According to PBEsol, Zn3Be3S4Te2 in P3m1 (remark: without LO-TO splitting) has a top optical phonon of 618 cm-1.
At the HSE06 level, AlGaHfTi in Pmmm (remark: without LO-TO splitting) shows a top optical phonon of 307 cm-1.
According to PET-OMat-S+D3(BJ) (machine-learned potential), ZnHgBe2Se4 in P3m1 (remark: without LO-TO splitting) has a top optical phonon of 552 cm-1.
At the r²SCAN level, Ti3La4O12 in R-3 (biaxially strained by -1.2% in the (11-20) plane) (remark: without LO-TO splitting) shows a top optical phonon of 769 cm-1.
At the MACE-MPA-0+D3(BJ) (machine-learned potential) level, Ga7InSe6S2 in P3m1 (+2% axial strain along [11-20] at fixed cross-section) (remark: without LO-TO splitting) shows a top optical phonon of 301 cm-1.
According to PET-OMat-S (machine-learned potential), ZnPbSeTe in P3m1 (remark: without LO-TO splitting) has a top optical phonon of 182 cm-1.
At the HSE06 level, YMgSiGe2 in P3m1 (remark: without LO-TO splitting) shows a top optical phonon of 301 cm-1.
According to PBEsol, V2Ag2MgBaO8 in P-3 (uniaxial strain ∥ [1-100]: +2.25%) (remark: without LO-TO splitting) has a top optical phonon of 868 cm-1.
At the HSE06 level, RbLiGa2S4 in I-4 (+2% biaxial strain in the (100) plane) (remark: without LO-TO splitting) shows a top optical phonon of 367 cm-1.
At the PET-MAD-S 1.6 (machine-learned potential) level, Zn2HgS2Te in P3m1 (remark: without LO-TO splitting) shows a top optical phonon of 324 cm-1.
According to rVV10, HfZrS3Te in P3m1 (remark: without LO-TO splitting) has a top optical phonon of 312 cm-1.
At the MACE-MPA-0 (machine-learned potential) level, Co3NbSi4 in R3 (remark: without LO-TO splitting) shows a top optical phonon of 421 cm-1.